Calculated properties

Within r2SCAN+rVV10, As4 In2 Sn1 Zn1 in I-42m, #121 is found to have a root-mean-square displacement of Zn along one axis at 298 K of 0.116 Å, a root-mean-square displacement of In along one axis at 298 K of 0.108 Å, a root-mean-square displacement of Sn along one axis at 298 K of 0.099 Å and a root-mean-square displacement of As along one axis at 298 K of 0.099 Å.
Mg3Al2Si3O12 in Ia-3d was studied in r²SCAN, where its root-mean-square displacement of Mg along one axis at 298 K equals 0.097 Å, its root-mean-square displacement of Al along one axis at 298 K equals 0.058 Å, its root-mean-square displacement of Si along one axis at 298 K equals 0.055 Å and its root-mean-square displacement of O along one axis at 298 K equals 0.071 Å.
Cd2 Ge1 P4 Si1 in I-4, #82 was studied in r²SCAN, where its root-mean-square displacement of Cd along one axis at 298 K equals 0.110 Å, its root-mean-square displacement of Ge along one axis at 298 K equals 0.084 Å, its root-mean-square displacement of Si along one axis at 298 K equals 0.083 Å and its root-mean-square displacement of P along one axis at 298 K equals 0.088 Å.
Within r²SCAN, Ge1 Li2 S4 Sr1 in I-42m, #121 is found to have a root-mean-square displacement of Li along one axis at 298 K of 0.144 Å, a root-mean-square displacement of Sr along one axis at 298 K of 0.106 Å, a root-mean-square displacement of Ge along one axis at 298 K of 0.089 Å and a root-mean-square displacement of S along one axis at 298 K of 0.104 Å.
Within r2SCAN+rVV10, YSiTe3 in P-31m is found to have a root-mean-square displacement of Y along one axis at 298 K of 0.119 Å, a root-mean-square displacement of Si along one axis at 298 K of 0.113 Å and a root-mean-square displacement of Te along one axis at 298 K of 0.119 Å.
Within r²SCAN, BaY2CuO5 in Pnma is found to have a root-mean-square displacement of Ba along one axis at 298 K of 0.085 Å, a root-mean-square displacement of Y along one axis at 298 K of 0.062 Å, a root-mean-square displacement of Cu along one axis at 298 K of 0.068 Å and a root-mean-square displacement of O along one axis at 298 K of 0.083 Å.
Within r2SCAN+rVV10, Cl2 Ni1 O8 in R-3, #148 is found to have a root-mean-square displacement of Ni along one axis at 298 K of 0.098 Å, a root-mean-square displacement of Cl along one axis at 298 K of 0.095 Å and a root-mean-square displacement of O along one axis at 298 K of 0.122 Å.
Within r2SCAN+rVV10, Cs1 Ge1 S3 Sc1 in P21/m, #11 is found to have a root-mean-square displacement of Cs along one axis at 298 K of 0.149 Å, a root-mean-square displacement of Sc along one axis at 298 K of 0.100 Å, a root-mean-square displacement of Ge along one axis at 298 K of 0.112 Å and a root-mean-square displacement of S along one axis at 298 K of 0.104 Å.
CrB-type ZrAl was studied in r²SCAN, where its root-mean-square displacement of Zr along one axis at 298 K equals 0.072 Å and its root-mean-square displacement of Al along one axis at 298 K equals 0.082 Å.
Within r2SCAN+U, Co2 Cu1 O4 in Imma, #74 is found to have a root-mean-square displacement of Cu along one axis at 298 K of 0.059 Å, a root-mean-square displacement of Co along one axis at 298 K of 0.060 Å and a root-mean-square displacement of O along one axis at 298 K of 0.067 Å.
Within r2SCAN+rVV10, S4 Si1 Tl4 in Cc, #9 is found to have a root-mean-square displacement of Tl along one axis at 298 K of 0.190 Å, a root-mean-square displacement of Si along one axis at 298 K of 0.138 Å and a root-mean-square displacement of S along one axis at 298 K of 0.167 Å.
F1 Mn1 O3 Sr2 in P4/nmm, #129 was studied in r2SCAN+U, where its root-mean-square displacement of Sr along one axis at 298 K equals 0.078 Å, its root-mean-square displacement of Mn along one axis at 298 K equals 0.061 Å, its root-mean-square displacement of O along one axis at 298 K equals 0.087 Å and its root-mean-square displacement of F along one axis at 298 K equals 0.140 Å.
Cu2Ga2Te3Se in C2 was studied in r2SCAN+rVV10, where its root-mean-square displacement of Cu along one axis at 298 K equals 0.124 Å, its root-mean-square displacement of Ga along one axis at 298 K equals 0.106 Å, its root-mean-square displacement of Te along one axis at 298 K equals 0.099 Å and its root-mean-square displacement of Se along one axis at 298 K equals 0.099 Å.
Within r2SCAN+rVV10, Br3 Ir1 in C2/m, #12 is found to have a root-mean-square displacement of Ir along one axis at 298 K of 0.099 Å and a root-mean-square displacement of Br along one axis at 298 K of 0.120 Å.
Within r²SCAN, Gd3BiO7 in Cmcm is found to have a root-mean-square displacement of Gd along one axis at 298 K of 0.072 Å, a root-mean-square displacement of Bi along one axis at 298 K of 0.055 Å and a root-mean-square displacement of O along one axis at 298 K of 0.086 Å.
AgCoCr4Se8 in F-43m was studied in r²SCAN, where its root-mean-square displacement of Ag along one axis at 298 K equals 0.111 Å, its root-mean-square displacement of Co along one axis at 298 K equals 0.092 Å, its root-mean-square displacement of Cr along one axis at 298 K equals 0.091 Å and its root-mean-square displacement of Se along one axis at 298 K equals 0.092 Å.